| Crystal | Space group | Case | Method | Remark | γ<sub>surf</sub> [J/m²] | experiment |
|---|---|---|---|---|---|---|
| Mg | Fm-3m | (311) surface, 6.8 Å film | WC | doubtful: it includes the strain energy of another functional's geometry | 0.81 | Mg (P63/mmc): mean surface energy = 0.79 J/m² |